Simulation summary

Calculations on intermetallic La₂Pd₆Ga (C2/m) with MACE-MPA-0 (machine-learned potential) yield a formation energy per atom of -0.8 eV/atom.
Calculations on Ag4In4Se5S3 (P1) with MS1 (remark: doubtful: it includes the strain energy of another functional's geometry) yield a formation energy per atom of -0.4 eV/atom.
Calculations on intermetallic V₅Ni (Cmmm) with MACE-MPA-0 (machine-learned potential) yield a formation energy per atom of -0.1 eV/atom.
Calculations on YVO3 (Pnma) with DFT (r2SCAN) yield a formation energy per atom of -3.3 eV/atom.
Calculations on Ca2Cu3 (P-3m1) with vdW-DF-cx yield a formation energy per atom of 0.0 eV/atom.
Calculations on intermetallic Ca₂Cu₂Ga (C2/c) with vdW-DF2 (remark: doubtful: it includes the strain energy of another functional's geometry) yield a formation energy per atom of -0.4 eV/atom.
With hybrid DFT (HSE06), we obtain for NaLuSe₂ (sodium lutetium selenide) (R-3m) a formation energy per atom of -1.9 eV/atom.
With DFT (PBEsol), we obtain for intermetallic VSn (P6/mmm) a formation energy per atom of -0.1 eV/atom.
Calculations on NbW₄S₅Se₅ (Cm) with r2SCAN+D3(BJ) yield a formation energy per atom of -0.9 eV/atom.
With PET-OMat-S (machine-learned potential), we obtain for Sc6Mn3AlGa2C3 (C2/m) a formation energy per atom of -0.5 eV/atom.
With BEEF-vdW, we obtain for Sc3Rh2Ag (P4/mmm) (remark: doubtful: it includes the strain energy of another functional's geometry) a formation energy per atom of -0.8 eV/atom.
With DFT-LDA, we obtain for GeSiN₂O (Cc) (remark: doubtful: it includes the strain energy of another functional's geometry) a formation energy per atom of -1.4 eV/atom.
With DFT (r2SCAN), we obtain for NaLiRu₂O₄ (sodium lithium ruthenium oxide) (Fdd2) a formation energy per atom of -1.3 eV/atom.
With DFT (PBEsol), we obtain for PdNi2Si4 (R-3m) a formation energy per atom of -0.5 eV/atom.
Calculations on BaPdBiSb (Cmcm) with DFT (PBEsol) yield a formation energy per atom of -0.8 eV/atom.
Calculations on Hf₂TiMoN₂ (hafnium titanium molybdenum nitride) (Amm2) with DFT (r2SCAN) yield a formation energy per atom of -1.2 eV/atom.
With r2SCAN+rVV10, we obtain for BeCdSSe (P3m1) (remark: doubtful: it includes the strain energy of another functional's geometry) a formation energy per atom of -0.7 eV/atom.
With DFT (r2SCAN), we obtain for CdHgZn6Te3Se5 (Cm) a formation energy per atom of -0.6 eV/atom.
With DFT (PBEsol), we obtain for intermetallic MgTi (P4/nmm) a formation energy per atom of 0.0 eV/atom.
Calculations on InGaP₂ (indium gallium phosphide) (Cmmm) with MACE-MPA-0 (machine-learned potential) yield a formation energy per atom of -0.2 eV/atom.
Calculations on HfTa₂Nb₂C₅ (hafnium tantalum niobium carbide) (C2/m) with MACE-MPA-0 (machine-learned potential) yield a formation energy per atom of -0.7 eV/atom.
Calculations on Ba₃Be₃AsP₂H₃ (R3) with SevenNet-l3i5 (machine-learned potential) yield a formation energy per atom of -0.7 eV/atom.
With PET-OMat-S+D3(BJ) (machine-learned potential), we obtain for LiAgCuPS₄ (Aem2) a formation energy per atom of -0.5 eV/atom.
With r2SCAN+D3(BJ), we obtain for CaHfN₂ (calcium hafnium nitride) (R-3m) a formation energy per atom of -1.9 eV/atom.
Calculations on intermetallic Sc₅IrPt₄ (P4/mmm) with vdW-DF-cx (remark: doubtful: it includes the strain energy of another functional's geometry) yield a formation energy per atom of -1.2 eV/atom.
Calculations on intermetallic IrRh₆Co₇ (P3m1) with PET-OMat-S (machine-learned potential) yield a formation energy per atom of 0.0 eV/atom.
Calculations on intermetallic Fe₂Rh₄Pt₃ (C2/m) with DFT-LDA (remark: not the ground state; doubtful: it includes the strain energy of another functional's geometry) yield a formation energy per atom of 0.0 eV/atom.
Calculations on intermetallic Ni₂AuZn (I-4m2) with SevenNet-l3i5 (machine-learned potential) yield a formation energy per atom of -0.1 eV/atom.
Calculations on RuOs₂P₁₂ (ruthenium osmium phosphide) (P-1) with DFT-LDA (remark: doubtful: it includes the strain energy of another functional's geometry) yield a formation energy per atom of -0.5 eV/atom.
Calculations on Si₂SSe₃ (Cm) with HSE06+D3(BJ) yield a formation energy per atom of -0.6 eV/atom.
With DFT (r2SCAN), we obtain for CaGa2As2O7 (R32) a formation energy per atom of -2.0 eV/atom.
Calculations on KNaC2 (Pnma) with PET-OMAD-S (machine-learned potential) yield a formation energy per atom of 0.3 eV/atom.